Computed values

According to r2SCAN+rVV10, alpha-SnSe (Pnma) (remark: without LO-TO splitting) has a top optical phonon of 193 cm-1.
At the r2SCAN level, Sc2Ge3O9 (P63/mcm) (remark: without LO-TO splitting) shows a top optical phonon of 950 cm-1.